First-principles data

DFT-r2SCAN predicts that interstitial H at the Σ9 (221)[1-10] symmetric tilt grain boundary in diamond-cubic Si (most stable interstitial site, charge 0, one solute atom per 1.33 nm²) (remark: not checked against measurements) has an E_seg vs. interstitial solute in bulk Si (E_seg < 0: segregation favored) of -0.23 eV.